1. ZrCoPtZn [F-43m, #216]: r2SCAN with spin–orbit coupling magnetic anisotropy constant -3.65 MJ/m³, magnetic anisotropy energy -1.4 meV per magnetic atom
2. Fe2Pd8Ag [C2/m, #12]: r2SCAN with spin–orbit coupling magnetic anisotropy constant 0.67 MJ/m³, magnetic anisotropy energy 0.34 meV per magnetic atom, magnetic anisotropy field 2.6 T, magnetic hardness parameter 1.42, bound on the energy product 83 kJ/m³, spin magnetisation 0.65 T